First-principles data

In3GaSb4 in P-43m, (331) surface by r2SCAN+rVV10 => γ_surf 0.67 J m⁻²
YCuSb in No. 187, elements: metals by DFT-r2SCAN (remark: another defect is cheaper) => ΔE for the lowest-energy site swap of two unlike atoms 1.99 eV
Ca3Ga2Te2O12 in No. 142, ion: Cu, by: interstitial, directions: 1 by r2SCAN (on a learned potential's structures, which DFT didn't relax again where its forces were small, with any size correction from that potential's own relaxations) => copper interstitial migration energy along the most favorable pathway 4.13 eV
silver thioaluminate (AgAlS2) in No. 33 by DFT-HSE06 => theoretical minimum direct band gap 3.34 eV [lab value: AgAlS2 (chalcopyrite, I-42d): band gap = 3.13 eV]
B7AsP6 in No. 156 by DFT-r2SCAN => bulk elastic modulus 165 GPa
KC3ON4H in No. 15 by DFT-HSE06 => theoretical minimum direct band gap 3.89 eV
Co8Ir15Zn9 in No. 156 by DFT-r2SCAN => G 119 GPa, modulus of elasticity 307 GPa
LaAlN2 in No. 62 by DFT-r2SCAN => bulk elastic modulus 132 GPa
InGaO3 in No. 33, (010)-oriented surface by DFT-r2SCAN => γ_surf 1.34 J m⁻²
Hf4Pt2In5 in No. 10 by DFT-r2SCAN => bulk elastic modulus 104 GPa
TaPd10Cu4 in No. 71 by DFT-r2SCAN => volumetric mass density 11.68 g/cm³, signed distance to the hull of all other phases (positive above) 21 meV per atom, atomization energy per atom 4.52 eV per atom, D(E_F) 0.33 per eV per atom
PbBi15Mg8Te32 in No. 8 by r2SCAN+rVV10 => mean atomic volume 32.4 Å³/atom